Computed values

We ran HSE on KHBr₃ [P2₁/c] and found that its computed Eg (direct) is 0.09 eV, its computed electronic band gap Eg with SOC included is 0.06 eV and its computed Eg^dir (with SOC) is 0.06 eV. We ran r2SCAN+rVV10 on W3MoSe4S4 [P3m1] and found that its average QTAIM atomic volume of W is 13.6 Å³, its average QTAIM atomic volume of Mo is 12.7 Å³, its average QTAIM atomic volume of Se is 23.1 Å³ and its average QTAIM atomic volume of S is 21.5 Å³. When LaNiAs [P6₃/mmc] is calculated with r²SCAN, the ratio of absorption cross-section to particle volume for a small sphere suspended in water at wavelengths of 400 to 700 nm is 16 μm²/μm³ and the ratio of absorption cross-section to particle volume for a small sphere suspended in water at wavelengths of 700 to 1350 nm is 5.8 μm²/μm³. We ran r2SCAN+rVV10 on NiNTe [P2₁/c] and found that its elastic constant C46 is -6.4 GPa. We ran r2SCAN+rVV10 on C₂₀H₁₅N₃O₂ [P1̄] and found that its ΔE(VB1–VB2) is 0.20 eV. When V₆Si₅ [Ibam] is calculated with r²SCAN, the magnon band width is 170 meV. We ran r²SCAN on Zr₂O₃ [Pnma] and found that its E_f is -3.36 eV atom⁻¹. When the 119Sn Mössbauer spectrum of Na₂USnCl₈ [P2/m] is calculated with r²SCAN, the Sn isomer shift δ (vs. CaSnO₃ or SnO₂) is 4.31 mm/s, the nuclear quadrupole splitting of Sn is 1.37 mm/s, the Vzz at the Sn nucleus is -16.4 ×10²¹ V/m² and the electric field gradient asymmetry η at the tin nucleus is 0.20.